Simulation summary

A vacancy on O's site in ZnInGaO4 in R3m (ordered model, (3 Ga + 1 Zn)-coordinated O site, charge +2, no free-carrier scattering, averaged over directions) was studied in r²SCAN + T-matrix and Boltzmann transport (remark: this method missed its lab check on dopants that give free carriers; the defect's scattering is probably a little low; the change in the bonds probably reaches beyond the atoms calculated; the real, disordered material conducts heat much less well; a lower structure may have been missed; this charge state may not be the stable one), where its defect concentration for a 10% reduction in lattice thermal conductivity at 300 K equals 3.7e+19 cm^-3 and its defect concentration for a 50% reduction in lattice thermal conductivity at 300 K equals 6.7e+20 cm^-3.
A vacancy on the O sublattice of wurtzite ZnO in P63mc, #186 (direction-averaged, defect charge +2, carrier-phonon scattering not included) was studied in PBEsol (partly with r²SCAN force constants) + T-matrix and Boltzmann transport (remark: the same calculation in r2SCAN missed its lab check on dopants that give free carriers; the defect's scattering is probably a little low; a lower structure may have been missed; this charge state may not be the stable one), where its defect concentration for a 10% reduction in lattice thermal conductivity at 300 K equals 8.2e+18 cm^-3 and its defect concentration for a 50% reduction in lattice thermal conductivity at 300 K equals 1.5e+20 cm^-3.
Within PBEsol (partly with r²SCAN force constants) + T-matrix and Boltzmann transport, P on Al's site in α-Al2O3 in R-3c (charge -2, P relaxed off the site, no free-carrier scattering, averaged over directions) (remark: the same calculation in r2SCAN missed its lab check on dopants that give free carriers; the defect's scattering is probably a little low) is found to have a defect concentration for a 10% reduction in lattice thermal conductivity at 300 K of 2.1e+19 cm^-3 and a defect concentration for a 50% reduction in lattice thermal conductivity at 300 K of 3.2e+20 cm^-3.
Co on a lattice site in C in Fd-3m, #227 (q = +1, without phonon-carrier scattering) was studied in PBEsol (partly with r²SCAN force constants) + T-matrix and Boltzmann transport (remark: the same calculation in r2SCAN missed its lab check on dopants that give free carriers; from a small supercell, whose images affect the defect strongly), where its defect concentration for a 10% reduction in lattice thermal conductivity at 300 K equals 1.7e+18 cm^-3 and its defect concentration for a 50% reduction in lattice thermal conductivity at 300 K equals 2.7e+19 cm^-3.
Within PBEsol (partly with r²SCAN force constants) + T-matrix and Boltzmann transport, H on O's site in monoclinic ZrO2 in P21/c (threefold O site, charge +1, no free-carrier scattering, averaged over directions) (remark: the same calculation in r2SCAN missed its lab check on dopants that give free carriers; the defect's scattering is probably a little low; the host's anharmonic force constants fit less well than usual) is found to have a defect concentration for a 10% reduction in lattice thermal conductivity at 300 K of 2e+20 cm^-3.
Within r²SCAN + T-matrix and Boltzmann transport, Ti on a lattice site in diamond cubic Si in Fd-3m, #227 (neutral charge state) (remark: this method missed its lab check) is found to have a defect concentration for a 10% reduction in lattice thermal conductivity at 300 K of 3.8e+18 cm^-3 and a defect concentration for a 50% reduction in lattice thermal conductivity at 300 K of 7.8e+19 cm^-3.
Within PBEsol (partly with r²SCAN force constants) + T-matrix and Boltzmann transport, Zr at the Ga position in beta-Ga2O3 in C2/m, #12 (Ga_oct site, charge state +1, scattering by free carriers not included, isotropic average) (remark: the same calculation in r2SCAN missed its lab check on dopants that give free carriers; the defect's scattering is probably a little low) is found to have a defect concentration for a 10% reduction in lattice thermal conductivity at 300 K of 6.1e+19 cm^-3.
Within PBEsol (partly with r²SCAN force constants) + T-matrix and Boltzmann transport, Mo at the Al position in zinc-blende AlAs in F-43m, #216 (defect charge +1, spin moment 2 μ_B, phonon-electron scattering not included) (remark: the same calculation in r2SCAN missed its lab check on dopants that give free carriers; the defect's scattering is probably a little low; leaves out scattering by the defect's spin or reorientation) is found to have a defect concentration for a 10% reduction in lattice thermal conductivity at 300 K of 5.7e+18 cm^-3 and a defect concentration for a 50% reduction in lattice thermal conductivity at 300 K of 8.2e+19 cm^-3.
Within PBEsol (partly with r²SCAN force constants) + T-matrix and Boltzmann transport, Ru at the B position in cubic BAs in F-43m, #216 (q = +1, without phonon-carrier scattering) (remark: the same calculation in r2SCAN missed its lab check on dopants that give free carriers; from a small supercell, whose images affect the defect strongly) is found to have a defect concentration for a 10% reduction in lattice thermal conductivity at 300 K of 6.6e+17 cm^-3 and a defect concentration for a 50% reduction in lattice thermal conductivity at 300 K of 7.3e+18 cm^-3.
Within r²SCAN + T-matrix and Boltzmann transport, Ti on a lattice site in diamond-cubic Ge in Fd-3m, #227 (neutral charge state) (remark: this method missed its lab check) is found to have a defect concentration for a 10% reduction in lattice thermal conductivity at 300 K of 8.1e+18 cm^-3 and a defect concentration for a 50% reduction in lattice thermal conductivity at 300 K of 1.6e+20 cm^-3.
Pt on Ga's site in wurtzite GaN in P63mc (neutral, 3 unpaired electrons, averaged over directions) was studied in HSE06 (partly with r²SCAN force constants) + T-matrix and Boltzmann transport (remark: the same calculation in r2SCAN missed its lab check; leaves out scattering by the defect's spin or reorientation), where its defect concentration for a 10% reduction in lattice thermal conductivity at 300 K equals 2.4e+18 cm^-3 and its defect concentration for a 50% reduction in lattice thermal conductivity at 300 K equals 5.8e+19 cm^-3.
Within HSE06 (partly with r²SCAN force constants) + T-matrix and Boltzmann transport, Co on Si's site in 4H-SiC in P63mc (4H polytype, hexagonal (h) Si site, charge +1, no free-carrier scattering, averaged over directions) (remark: the same calculation in r2SCAN missed its lab check on dopants that give free carriers; the defect's scattering is probably a little low; from a small supercell, whose images affect the defect strongly) is found to have a defect concentration for a 10% reduction in lattice thermal conductivity at 300 K of 6.6e+18 cm^-3 and a defect concentration for a 50% reduction in lattice thermal conductivity at 300 K of 1.2e+20 cm^-3.
Within r²SCAN + T-matrix and Boltzmann transport, Mn at the Ga position in ZB GaAs (defect charge -1, spin moment 5 μ_B, phonon-electron scattering not included) (remark: this method missed its lab check on dopants that give free carriers; the defect's scattering is probably a little low; leaves out scattering by the defect's spin or reorientation) is found to have a defect concentration for a 10% reduction in lattice thermal conductivity at 300 K of 2.7e+19 cm^-3 and a defect concentration for a 50% reduction in lattice thermal conductivity at 300 K of 4.4e+20 cm^-3.
Within PBEsol (partly with r²SCAN force constants) + T-matrix and Boltzmann transport, S at the O position in rutile GeO2 in P42/mnm, #136 (neutral defect, directionally averaged) (remark: the same calculation in r2SCAN missed its lab check) is found to have a defect concentration for a 10% reduction in lattice thermal conductivity at 300 K of 4.1e+19 cm^-3 and a defect concentration for a 50% reduction in lattice thermal conductivity at 300 K of 6.5e+20 cm^-3.
Within PBEsol (partly with r²SCAN force constants) + T-matrix and Boltzmann transport, Cd at the Zn position in cubic ZnTe (neutral charge state) (remark: the same calculation in r2SCAN missed its lab check; a lower structure may have been missed; this charge state may not be the stable one) is found to have a defect concentration for a 10% reduction in lattice thermal conductivity at 300 K of 2.8e+19 cm^-3 and a defect concentration for a 50% reduction in lattice thermal conductivity at 300 K of 4.9e+20 cm^-3.
Within r²SCAN + T-matrix and Boltzmann transport, F at the O position in bixbyite In2O3 (q = +1, without phonon-carrier scattering) (remark: this method missed its lab check on dopants that give free carriers; the defect's scattering is probably a little low; the change in the bonds probably reaches beyond the atoms calculated) is found to have a defect concentration for a 10% reduction in lattice thermal conductivity at 300 K of 4.5e+20 cm^-3.